First-principles data

* Cu4Ni3Fe (space group #139), under 15 GPa pressure: r²SCAN net magnetization 0.49 μB per atom